CCSD(T)//ωB97X-D3(BJ) gives the gas-phase dissociative ionization e⁻ + SbH2(OMe) → SbH2⁺ + OCH3 + 2 e⁻ (remark: not checked against measurements) a thermodynamic threshold energy at 0 K of 11.39 eV.